When an O atom (of a hydroxyl; neighbours Zn at 2.05 Å (which has 5 O), In at 2.16 Å (6 O), In at 2.63 Å (6 O); H at 0.975 Å; 0.97 Å from the defect) at interstitial H (charge +1; as a hydroxyl; nearest metals Zn at 2.4 Å, Ga at 2.5 Å, In at 2.6 Å, In at 2.9 Å and Ga at 3.0 Å) in amorphous In-Ga-Zn-O (In:Ga:Zn = 3:2:1) is calculated with r2SCAN (remark: such values missed their lab check; a learned potential made the glass), the ¹⁷O quadrupolar coupling constant C_Q is -5.68 MHz and the EFG tensor asymmetry is 0.81.
When Al2Cl6 adsorbed on the bare (111) facet of Cu (coverage 1.14 per nm², reacted: split into Al2Cl5 (on Cu) and Cl (on Cu), 2 Al-Cl bonds opened) is calculated with r2SCAN+rVV10 (remark: this method missed its lab check; other products may be lower), the energy change on reactive adsorption of the gas-phase molecule (negative if exothermic) is -2.14 eV.
We ran scalar-relativistic ωB97M-V on an isolated pair of neutral Sr and Te atoms (lowest electronic state found, spin-unrestricted) (remark: unlike r2SCAN's) and found that its net number of unpaired electrons at 0.45 Å is 2 and its net number of unpaired electrons at 1.4 Å is 0.00.
We ran transition-state theory on r2SCAN+rVV10 on one HCl molecule in organosilicate glass (SiCOH) with one methyl group to each Si (modelled as Si22C22O33H66) (at one cell's bottleneck, centred 1.66 Å from the nearest atom of the undisturbed glass, closest contact H to H 1.85 Å) (remark: not checked against measurements; the glass is a bond-switching model; a lower path may be missing; uncertain by an order of magnitude or more; a real film may be far more permeable) and found that its log10 of that cell's dilute-gas permeability in mol/(m s Pa) at 200 °C is -15.0 and its log10 of that cell's dilute-gas permeability in mol/(m s Pa) at 400 °C is -14.6.
When Au_2 cluster on monolayer WS2 (lowest form found, unreacted with the surface) is calculated with rev-vdW-DF2 (remark: the same calculation in r2SCAN+rVV10 missed its lab check; a cluster changed between flat and heaped in this method), the Eb/n relative to isolated adatoms (positive = attractive) is 1.00 eV, the ΔE for detaching one adatom to infinite separation on the surface is 2.00 eV, the ΔE per atom relative to bulk metal is 1.55 eV and the average energy per atom needed to remove all atoms of the cluster from the surface to vacuum as free atoms is 1.82 eV.
When F on O's site in a stack of amorphous SiO2 between Mo(110) electrodes with 1.8 more O per nm² (3.2 Å from the electrode's outer plane at interface 1, in the amorphous SiO2, at a site bonded to 2 Mo + 1 Si, 8.9×10¹³ per cm²) is calculated with r2SCAN (remark: one site in one model; the defect moves or rebonds away from this site; includes another atom's leaving its site), the ΔN_Bader of the electrode due to the defect (positive for electrons gained) is -0.17, the nearest-neighbor distance of the F atom, to Si is 1.61 Å and the Q_Bader(F) is -0.89 e.
We ran ωB97X-D3(BJ) on the gas-phase ligand exchange SiH2Cl2 + Al(N(CH3)2)3 → SiH2ClN(CH3)2 + Al(N(CH3)2)2Cl and found that its new Si–N bond length in the first product is 1.70 Å, its Mayer's bond order for the new silicon-nitrogen bond in the first-listed product is 1.21, its partial atomic charge (Hirshfeld) on Si in product 1 is 0.36 e, its length of the newly formed Al–Cl bond in the second product is 2.10 Å, its MBO(Al–Cl) for the new bond in the second product is 1.13 and its Hirshfeld charge of the aluminum atom in the second product is 0.57 e.
We ran r2SCAN on wurtzite AlN in which Ca replaces 4.17% of the cations and O replaces 4.17% of the anions (stress-free, one quasi-random Al46Ca2N46O2 cell) and found that its basal-plane static dielectric constant at fixed strain is 7.90 and its c-axis static dielectric constant, strain-clamped is 9.54.
We ran PBEsol on polar Pca2₁ ZrO2 containing Gd on 6.25% of cation sites together with compensating O-site vacancies on 1.56% of O sites ((111) film at +2% biaxial strain, one quasi-random Zr30Gd2O63 cell, uniform polarization reversal through the tetragonal structure) (remark: the same calculation in r2SCAN+rVV10 missed its lab check; the tetragonal structure is distorted; real films switch at far lower fields) and found that its forward intrinsic coercive field (maximum-slope estimate from the switching path) is 7.9 MV/cm and its backward-switching intrinsic Ec, from the steepest gradient of the energy–polarization path is 7.1 MV/cm.
We ran transition-state theory on r2SCAN+rVV10 on the reaction O-H* + SiH2I2 → O-SiH2I* + HI (first ligand exchange) on hydroxylated α-cristobalite SiO2(101) with 4.9 single silanols per nm² (1.63 nm² cell) (remark: this method missed its lab check on barriers) and found that its log10 k (s⁻¹) for barrier crossing from the adsorbed state, 300 °C is 5.9 and its log10 k (s⁻¹) for barrier crossing from the adsorbed state, 400 °C is 6.7.
When Ba on the Al site (Ba_Al) in α-Al2O3 is calculated with r2SCAN, the number of unpaired electrons in the 0 charge state is 1 and the number of unpaired electrons in the -1 charge state is 0.0.
We ran ωB97M-V//r2SCAN+rVV10 on adsorbed AsH3 on β-Si3N4(0001) with surface densities of 6.0 nm⁻² NH2 and 6.0 nm⁻² NH (coverage 0.67 per nm², intact) (remark: not checked against measurements) and found that its ΔE_ads (negative means binding) is -0.27 eV.
We ran rev-vdW-DF2 on the band of the antisymmetric Si-H stretch of SiH3 bonded to Ge (2 modes per cell) at the reacting site after the step Si2H6(g) → SiH3* + SiH3* (at the two atoms of one dimer (bare Si and bare Ge)) on Si(001)-(2×1):H surface (termination intact outside the sites involved) (2.4 nm² cell) (remark: the product may have lower forms) and found that its ⟨d⟩ of the stretching bonds is 1.496 Å.
When Ca and Ta co-doped wurtzite GaN (25% and 12.5% of cation sites, respectively) (stress-free, one quasi-random Ga30Ca12Ta6N48 cell, uniform polarization reversal through the layered hexagonal structure) is calculated with r2SCAN (remark: not checked against measurements), the transition-state energy for polarization switching, relative to the initial polar state is 230.4 meV per formula unit, the energy of the polarization-reversed state with respect to the starting state, for a fixed dopant arrangement is 13.6 meV per formula unit and the half of the polarisation reversal 2P_s along the c-axis is 116.7 μC/cm2.
When a surface Zn atom (bonded to 3 O, and to S of the adsorbate; 1.5 Å below the adsorbate-free surface's top heavy atom; one of 2 alike) beside reacted EtSH (split into C2H5S (on Zn) and H (on O)) on bare a-InGaZnO4 surface (coverage 0.86 per nm²) is calculated with r2SCAN+rVV10 (remark: one small patch, and a learned potential made the glass; other products may be lower), the shortest Zn-O bond distance is 1.91 Å, the maximum Zn–O bond length is 2.06 Å and the Zn–S(ads) bond length is 2.31 Å.
We ran r2SCAN+rVV10 on Mg and Mo co-doped wurtzite GaN (12.5% and 4.17% of cation sites, respectively) (stress-free, one quasi-random Ga40Mg6Mo2N48 cell) (remark: this method missed its lab check) and found that its in-plane optical dielectric constant (perpendicular to c) is 5.77 and its ε∞,∥ is 6.07.